DFT results

formula	symmetry	case	method	bulk modulus B$_0$ [GPa]	lab value
orthorhombic SrPd$_2$P$_2$	Fmmm, #69	-	DFT (PBEsol)	118	-
α-magnesium hydride	-	[001]–[100] shear strain: +6.75%	DFT (PBEsol)	51	unstrained MgH2 (TiO2 type, P42/mnm): bulk modulus = 45 GPa